Calculated properties

formula  space group  functional  remark  result
orthorhombic SrP6 (strontium phosphide)  Fddd, no. 70  PET-OMat-S (machine-learned potential)  doubtful: it relaxed to a cell whose proportions differ from the given one's by over 8%  average volume per atom 21.4 A^3/atom
rhombohedral Pt-Ag compound Pt5Ag3  R-3m, no. 166  r2SCAN meta-GGA  doubtful  density of states N(E) averaged over approximately E_F ± 0.2 eV 0.626 states/eV per atom